Computed values

tetradymite (Bi₂Te₂S) by rev-vdW-DF2 → formation enthalpy -0.33 eV per atom
Bi₂MgSr₂ (Cmc2₁) by SevenNet-0 (machine-learned potential) → formation enthalpy -0.77 eV per atom
Ta₂Lu₃Y₃O₁₄ (C2) by GGA-PBEsol → formation enthalpy -3.49 eV per atom
AlZn₅Ag₄ (P4/mmm) by GGA-PBEsol → formation enthalpy -0.03 eV per atom
Al₄Fe₅Cr (P4/mmm) by r²SCAN (remark: doubtful: the cell isn't fully relaxed) → formation enthalpy -0.04 eV per atom
Al₂In₄Sb₃As₃ (P3m1) by rSCAN (remark: doubtful: it includes the strain energy of another functional's geometry) → formation enthalpy -0.31 eV per atom
MoHf₄S₈Te₂ (P3m1) by rVV10 → formation enthalpy -1.31 eV per atom
Ir₆Nb₄Ta₃ (R-3m) by r²SCAN-L (remark: doubtful: it includes the strain energy of another functional's geometry) → formation enthalpy -0.53 eV per atom
InCo₃Fe₂ (C2/m) by BLYP (remark: doubtful: it includes the strain energy of another functional's geometry) → formation enthalpy 0.20 eV per atom
InAu₃ (Pmmn) by GGA-PBEsol → formation enthalpy -0.14 eV per atom
Na₉NTe₃ (Pm-3m) by HSE (remark: doubtful: it includes the strain energy of another functional's geometry) → formation enthalpy -0.63 eV per atom
TiNb3CN3 (P3m1) by PET-OMAD-S (machine-learned potential) → formation enthalpy -1.17 eV per atom
InTlF₆ (R-3) by SevenNet-0 (machine-learned potential) → formation enthalpy -2.12 eV per atom
C₁₂H₄N₂Se₂ (P-1) by PBEsol+D3(BJ) (remark: doubtful: it includes the strain energy of another functional's geometry) → formation enthalpy 0.34 eV per atom
CsCl-type RhMn by r²SCAN → formation enthalpy -0.43 eV per atom
RuLa₅Se₄ (I4/m) by HSE → formation enthalpy -1.81 eV per atom
Nb4P5 (I4/m) by r²SCAN-L (remark: doubtful: it includes the strain energy of another functional's geometry) → formation enthalpy -0.67 eV per atom
PbPt₅P (P4/mmm) by GAM → formation enthalpy -0.28 eV per atom
In₂Ga₃SbN₃As₃ (P31m) by r²SCAN → formation enthalpy -0.05 eV per atom
GaBPAs (Pmm2) by r²SCAN → formation enthalpy -0.17 eV per atom
Hg₂Cd₂Se₃Te (R3m) by WC (remark: doubtful: it includes the strain energy of another functional's geometry) → formation enthalpy -0.34 eV per atom
La₄AsTe₃ (Cmmm) by GGA-PBEsol → formation enthalpy -1.62 eV per atom
P₄SO₇ (P-1) by SevenNet-0+D3(BJ) (machine-learned potential) → formation enthalpy -1.64 eV per atom
Pt5NiZn4 (P4/mmm) by vdW-DF-cx (remark: doubtful: it includes the strain energy of another functional's geometry) → formation enthalpy -0.50 eV per atom